Calculated properties

| compound | system | functional | remark | result |
|---|---|---|---|---|
| InGaZnO$_{4}$ in the amorphous state | Ga atom (bonded to 5 O; 2.71 Å from the defect) at an O vacancy (charge +2; the missing O was bonded to 1 In, 1 Ga and 1 Zn; nearest metals Ga at 2.3 Å, In at 2.5 Å, Zn at 2.7 Å, Ga at 2.7 Å and Ga at 3.2 Å) | LAK on r²SCAN geometries | such values missed their lab check; a learned potential made the glass | quadrupole coupling C_Q of ⁷¹Ga 16.3 MHz |
| Ga$_{2}$O$_{3}$ in the amorphous state | O atom (bonded to 3 Ga; 3.16 Å from the defect) at an O vacancy holding two H (charge +2; as one H on metal and a hydroxyl; the missing O was bonded to 3 Ga; nearest metals Ga at 1.8 Å, Ga at 1.8 Å, Ga at 2.6 Å, Ga at 3.1 Å and Ga at 3.5 Å) | r²SCAN | not checked against measurements; a learned potential made the glass; without the cell's charged background, about 0.2 eV higher per unit of positive charge; with the core hole its sign may differ | initial-state O 1s binding-energy shift (relative to its element's mean in the defect-free film) 0.27 eV; initial-state O 1s binding-energy shift (relative to the same atom without the defect) 0.02 eV |